Computed values

## MoNbRu2 (space group I4/mmm), shear strain of +3.6% between the [001] and [110] directions
PET-MAD-S 1.6 (machine-learned potential) results
energy relative to the unstrained structure: 2.487 meV per atom
stress in shear: 1.455 GPa

## MgSi2 (space group R-3m), uniaxial [0001] strain of +1.6%, laterally clamped
CHGNet 0.3.0 (machine-learned potential) results
energy relative to the unstrained structure: 0.791 meV per atom
σ (uniaxial, tension positive): 0.769 GPa

## GeSe, sheet, -3% biaxial strain in its plane
DFT-PBEsol results
energy relative to the unstrained structure: 19.43 meV per atom
avg. in-plane σ_2D (tension > 0): -2.702 N/m

## Cs2LiInCl6 (space group P4/mmm), uniaxial [110] strain of +1.2%
DFT-PBEsol results
energy relative to the unstrained structure: 0.450 meV per atom
σ (uniaxial, tension positive): 0.465 GPa

## Cd2MgSeTe2 (space group P3m1), -1% equibiaxial strain in (0001)
SevenNet-l3i5+D3(BJ) (machine-learned potential) results
energy relative to the unstrained structure: 1.382 meV per atom
avg. in-plane stress (+ = tension): -0.699 GPa

## Lu2ScIn9 (space group P-3m1), (11-20) plane strained biaxially by -2.4%, remaining dimensions unchanged
PET-OMAD-S (machine-learned potential) results
energy relative to the unstrained structure: 12.51 meV per atom
avg. in-plane stress (+ = tension): -3.972 GPa

## Co3NiGe2 (space group Pm), +3% shear strain between [100] and [010]
MACE-MPA-0 (machine-learned potential) results
energy relative to the unstrained structure: 2.665 meV per atom
stress in shear: 2.440 GPa

## Pt3Pd5 (space group Cmm2), +2% equibiaxial strain in (001)
EAM (force field) results
energy relative to the unstrained structure: 11.32 meV per atom
avg. in-plane stress (+ = tension): 5.973 GPa

## Ti2CN (space group R-3m), -3% biaxial strain in the (0001) plane, other dimensions held
GFN1-xTB (tight binding) results
energy relative to the unstrained structure: 32.36 meV per atom
avg. in-plane stress (+ = tension): -20.05 GPa

## Sc2Se2Te, sheet, -0.75% in-plane biaxial strain
PET-MAD-S 1.6 (machine-learned potential) results
energy relative to the unstrained structure: 0.941 meV per atom
avg. in-plane σ_2D (tension > 0): -0.783 N/m

## gamma′-Fe4C (space group Pm-3m), uniaxial [110] strain of +1.6%
PET-OMat-S (machine-learned potential) results
energy relative to the unstrained structure: 0.838 meV per atom
σ (uniaxial, tension positive): 1.543 GPa

## ordered SnS1.75Se0.25 (space group Cm), (100) plane strained biaxially by +3%, remaining dimensions unchanged
SevenNet-l3i5+D3(BJ) (machine-learned potential) results
energy relative to the unstrained structure: 17.51 meV per atom
avg. in-plane stress (+ = tension): 3.688 GPa

## In5AlP3As3 (space group P3m1), shear strain of +5.4% between the [11-20] and [1-100] directions
PET-OMAD-S (machine-learned potential) results
energy relative to the unstrained structure: 7.720 meV per atom
stress in shear: 1.748 GPa

## CaTaFe4 (space group F-43m), +2% biaxial strain in the (001) plane
MACE-MPA-0 (machine-learned potential) results
energy relative to the unstrained structure: 5.341 meV per atom
avg. in-plane stress (+ = tension): 2.824 GPa

## TaNbC (space group P3m1), uniaxial [0001] strain of -3%
PET-OMAD-S (machine-learned potential) results
energy relative to the unstrained structure: 12.37 meV per atom
σ (uniaxial, tension positive): -9.737 GPa

## Ga6P2AsSb3 (space group Pm), -0.8% equibiaxial strain in (001)
DFT-PBEsol results
energy relative to the unstrained structure: 1.466 meV per atom
avg. in-plane stress (+ = tension): -1.118 GPa

## BaNCTeCl (space group P21/m), +2.4% biaxial strain in the (100) plane, other dimensions held
PET-OMat-S (machine-learned potential) results
energy relative to the unstrained structure: 3.267 meV per atom
avg. in-plane stress (+ = tension): 0.701 GPa

## ZnV2O6 (space group C2), +0.75% equibiaxial strain in (001)
MACE-MPA-0 (machine-learned potential) results
energy relative to the unstrained structure: 0.496 meV per atom
avg. in-plane stress (+ = tension): 0.717 GPa

## tetragonal BaTiO3 (space group P4mm), +0.8% equibiaxial strain in (100)
DFT-PBEsol results
energy relative to the unstrained structure: 1.222 meV per atom
avg. in-plane stress (+ = tension): 1.834 GPa

## Au3Ag4In5 (space group Cm), -1.5% equibiaxial strain in (010)
DFT (r2SCAN) results
remark: doubtful
energy relative to the unstrained structure: 4.299 meV per atom

## ZrS2, sheet, uniaxial strain of +1.5% parallel to the shortest primitive vector
WC results
energy relative to the unstrained structure: 2.070 meV per atom
uniaxial stress (tension positive): 1.131 N/m

## RuFeTe2Se2 (space group P2/m), +0.5% equibiaxial strain in (100)
DFT (r2SCAN) results
remark: doubtful
energy relative to the unstrained structure: 0.667 meV per atom
avg. in-plane stress (+ = tension): 1.150 GPa

## ordered In0.5Ga0.5N (space group P3m1), uniaxial [0001] strain of +1.2%
GFN1-xTB (tight binding) results
energy relative to the unstrained structure: 0.872 meV per atom
σ (uniaxial, tension positive): 1.589 GPa

## CdBiS2Cl (space group Pnma), -1% biaxial strain in the (100) plane
PET-OMat-S (machine-learned potential) results
energy relative to the unstrained structure: 0.735 meV per atom
avg. in-plane stress (+ = tension): -0.474 GPa